| Crystal | Symmetry | Theory | Cell volume per atom [Å^3/atom] |
|---|---|---|---|
| Mg2Au2Sn | P-3m1, No. 164 | r2SCAN | 21.1 |